linear response in r²SCAN predicts that Zr3TaC4 (space group Pm-3m) has an EPC constant λ of 0.48.